Simulation summary

Q: What does r²SCAN+rVV10 give for Ni(100) with adsorbed O₃ and no other surface species or termination layer (non-dissociative adsorption, θ = 1.04 nm⁻²) (remark: at best metastable, as a reacted form is lower in r2SCAN+rVV10)?
A: The shortest adsorbate–surface O–Ni distance is 1.89 Å and the largest Δd(O-O) on adsorption is 0.195 Å.